According to PET-MAD-S 1.6 (machine-learned potential), the Ca-Cd-Cu compound CaCdCu4 [F-43m, No. 216] has a bulk modulus of 80 GPa.
At the SevenNet-0 (machine-learned potential) level, InGeAlTe3 [P3m1, No. 156] shows a bulk modulus of 32 GPa.